First-principles data

According to PBEsol, BaCu₂HfSe₄ in I222, no. 23 (remark: doubtful) has a one-third of the trace of the high-frequency dielectric tensor of 8.131 and a zero-frequency electronic refractive index (directional average) of 2.851.

According to optB86b-vdW, MgZn₃Zr₄Rh₄ in I4mm, no. 107 has a mean density of states in a window of roughly ±0.4 eV centred on E_F of 0.637 states/eV per atom.

According to r2SCAN, CrNiSe₂ in P-31m, no. 162 (on the lattice of TiCrSe2) (remark: doubtful; without LO-TO splitting) has a highest Γ-point phonon frequency of 205 cm-1.

At the PBEsol level, TiCr2 in Fd-3m (+0.5% uniaxial strain along [111]) (remark: without LO-TO splitting) shows a highest Γ-point phonon frequency of 423 cm-1.

At the PBEsol level, AgH₃N₃C₃O₃Cl in R3m, no. 160 shows a K_0 of 14 GPa.

At the PBEsol level, sodium metagallate in R-3m, no. 166 shows an enthalpy of formation of -1.62 eV atom⁻¹.

According to DD-PBE0, LaHBrI in P6₃mc, no. 186 has a computed direct gap E_g,dir of 5.006 eV.

According to r2SCAN, PtNiSi₂ in Pmc2₁, no. 26 has an average volume per atom of 13.5 Å^3/atom.